Calculated properties

LDA on r2SCAN+rVV10 geometries run on unsupported (100) nanosheet comprising 5 cationic layers of t-HfO₂ (P42/nmc), indexed on a 3.6 × 3.6 × 5.2 Å cell, bare (remark: not checked against measurements; it may have no barrier to the lower form; only metastable) finished: surface energy γ (mean of both faces) = 1.84 J m-2, relative energy ΔE referenced to monoclinic P21/c bulk = 958.6 meV per cation, magnitude of the vacuum-level offset between the two faces = 0.00 eV
r2SCAN+rVV10 run on unsupported (101) nanosheet comprising 5 cationic layers of t-Hf₀.₅Zr₀.₅O₂ (P42/nmc), indexed on a 3.6 × 3.6 × 5.2 Å cell, Hf and Zr in alternate planes, with 3 H2O taken up on each face per 45 Å² cell (remark: not checked against measurements; it may have no barrier to the lower form; only metastable) finished: relative energy (vs. this slab's lowest-energy structure found) = 25 meV per cation
transition-state theory on rev-vdW-DF2//r2SCAN+rVV10 run on fluorinated rutile SnO₂(110) (4.7 nm⁻² terminal F, 4.7 nm⁻² bridging F), etch step *SnF2 + HCl(g) → *SnF2-Cl + H (on 1 O) (HCl splitting its H-Cl bond), at a site with one Sn that starts bonded to O at 2.02, O at 2.02, O at 2.03, O at 2.03, F at 2.08 and F at 2.08 Å, 1.29 nm² cell (remark: not checked against measurements; may be too low, as electrons may enter the slab's coarsely sampled conduction band; sensitive to the slab's thickness) finished: base-10 logarithm of the first-order rate constant in s⁻¹ for reaction of the adsorbed reactant at 25 °C = -11.3, base-10 logarithm of the first-order rate constant in s⁻¹ for reaction of the adsorbed reactant at 250 °C = -2.0, base-10 logarithm of the first-order rate constant in s⁻¹ for reaction of the adsorbed reactant at 600 °C = 2.9
B3LYP-D4/C-PCM with no outer waters run on aqueous species Ag(C₂H₃O₂)₂⁻, linear, singlet, ligand bound by 2 carboxyl O; ligand, in any protonation state: acetate finished: Ag–O(carboxyl) bond length = 2.129 Å